Computed values

Task: estimate the r2SCAN+rVV10 result for monoclinic lanthanum oxyorthosilicate (100) with a cubic rubidium telluride (111) overlayer.
Answer: work of separation 0.564 J m⁻², shortest nearest-neighbour distance across the interface 2.75 angstrom and interface dipole potential -0.760 eV

Q: What does r2SCAN+rVV10 give for hexagonal lead iodide (0001) [4H polytype] with a hexagonal magnesium(0001) overlayer?
A: The shortest nearest-neighbour distance across the interface is 3.47 angstrom and the interface dipole potential is 0.0304 eV.

Task: estimate the r2SCAN+rVV10 result for face-centered cubic gold(100) with an orthorhombic Nb₂B₃(010) overlayer.
Answer: work of separation 3.36 J m⁻², shortest nearest-neighbour distance across the interface 2.68 angstrom and ΔΦ (Nb₂B₃ relative to Au) -1.15 eV

Q: What does a dielectric-dependent hybrid with spin–orbit coupling give for the β-Al0.25In0.25Ga1.5O3/β-Ga1.75Al0.25O3 heterojunction grown on β-Ga1.75Al0.25O3(2̄01) (remark: this method failed a lab check: barrier for holes)?
A: The VBO (β-Al0.25In0.25Ga1.5O3 − β-Ga1.75Al0.25O3) is 0.117 eV.

Task: estimate the r2SCAN meta-GGA result for a Hf₃Ru electrode on a-ZrO₂ (remark: a learned potential made the glass; this method failed a lab check: effective work function on HfO₂).
Answer: Φm,eff 3.68 eV

Task: estimate the r2SCAN+rVV10 with HSE06 band edges result for rhombohedral MgAl₂Se₄(0001)/cubic silicon(100), lattice match 3.
Answer: VBO (MgAl₂Se₄ − Si) -0.329 eV and CBO (MgAl₂Se₄ − Si) 0.513 eV

Q: What does r2SCAN+rVV10 give for hexagonal Pt₂Ge(112̄1) with a face-centered cubic platinum(111) overlayer?
A: The work of separation is 3.56 J m⁻², the shortest nearest-neighbour distance across the interface is 2.40 angstrom and the ΔΦ (Pt relative to Pt₂Ge) is 0.541 eV.

Q: What does r2SCAN+rVV10 give for P-6m2 WN(0001) on P63/mmc MoS2(0001) (remark: this method failed a lab check: work of separation)?
A: The work of separation is 1.72 J m⁻².

Q: What does r2SCAN meta-GGA give for a Zr₃Cu electrode on a-Al₂O₃ (remark: a learned potential made the glass; this method failed a lab check: effective work function on HfO₂)?
A: The Φm,eff is 3.81 eV.

Q: What does r2SCAN+rVV10 with HSE06 band edges give for P-3m1 MgI2(01-11) on I4/mmm Ca4P2O(110)?
A: The VBO (MgI₂ − Ca₄P₂O) is -2.55 eV and the CBO (MgI₂ − Ca₄P₂O) is -0.450 eV.

Task: estimate the r2SCAN+rVV10 with HSE06 band edges result for 3C-Ag(111)/tetragonal platinum(II) sulfide (101) (remark: this method failed a lab check: a barrier's change between two metals on one substrate).
Answer: Ec − EF at the interface 0.760 eV and EF − Ev at the interface 0.806 eV

Task: estimate the HSE06 with spin–orbit coupling result for Cd0.3125Mg0.6875S/In0.0625Al0.0625Ga0.875As on GaAs(110).
Answer: VBO (Cd₀.₃₁₂₅Mg₀.₆₈₇₅S − In₀.₀₆₂₅Al₀.₀₆₂₅Ga₀.₈₇₅As) -2.15 eV, calculated bandgap of Cd₀.₃₁₂₅Mg₀.₆₈₇₅S 3.52 eV and calculated bandgap of In₀.₀₆₂₅Al₀.₀₆₂₅Ga₀.₈₇₅As 1.27 eV

Q: What does r2SCAN meta-GGA give for CrSi2-type Ge₂Nb?
A: The calculated E_gap is 0.00 eV.
Measurements on it find a band gap of 0 eV (CrSi2 type, metallic, no gap).

Q: What does r2SCAN with HSE06 band edges give for gallium arsenide (110) contacted by dysprosium (remark: this method failed a lab check: a barrier's change between two contacts on one III–V crystal; this method failed a lab check: a barrier's change between two nitrides or other such compounds on Si or Ge; 4f levels left out)?
A: The Ec − EF at the interface is 0.552 eV and the EF − Ev at the interface is 0.674 eV.
When Dy on GaAs is measured, the Schottky barrier for electrons is 0.85 eV (single crystal, (100) face, n-type, I-V).

Q: What does r2SCAN+rVV10 with HSE06 band edges give for tetragonal copper aluminum disulfide (110)/cubic indium phosphide (110)?
A: The VBO (CuAlS₂ − InP) is -0.119 eV and the CBO (CuAlS₂ − InP) is 1.63 eV.

Q: What does r2SCAN+rVV10 give for titanium trisulfide monolayer in contact with tungsten(110) (remark: the sheet didn't stay whole)?
A: The Wad (unrelaxed) is 5.80 J m⁻², the interface distance d is 1.87 angstrom, the work function Φ of the contact is 4.98 eV and the change in E_vac after adding the 2D layer is -0.148 eV.